Simulation summary

Calculations on an O atom (bonded to 1 In and 2 Ga; 3.58 Å from the defect) at interstitial H (charge -1; as H on metal; nearest metals Ga at 1.7 Å, Zn at 1.9 Å, Ga at 2.4 Å, Ga at 2.6 Å and Ga at 3.2 Å) in amorphous phase of InGaZnO4 (3 K/ps quench) with LAK on r2SCAN geometries (remark: such values missed their lab check; a learned potential made the glass; usually not the lowest form at this charge) yield a ¹⁷O C_Q of 5.57 MHz.
With HSE06-D3(BJ)//r2SCAN+rVV10, we obtain for an inhibitor layer of aniline (bound by aniline → C6H6N* + H*, opening a bond of the surface) on methylated amorphous SiO2 with 2.8 Si-CH3/nm² and 1.4 OH/nm² (model of SiOCH) (1.45 nm² cell) (remark: r2SCAN+rVV10 missed its lab check on layers' densities and losses; one patch of a glass that a learned potential made; sensitive to the site; the slab may have a lower form; this layer may not form) a reaction energy per added molecule from 0 to 0.7 per nm² of -1.04 eV, a reaction energy per added molecule from 0.7 to 1.4 per nm² of -0.77 eV, a reaction energy per added molecule from 1.4 to 2.1 per nm² of -0.53 eV, a reaction energy per added molecule from 2.1 to 2.8 per nm² of -0.19 eV, a reaction energy per added molecule from 2.8 to 3.4 per nm² of -0.36 eV and a reaction energy per added molecule from 3.4 to 4.1 per nm² of -0.24 eV.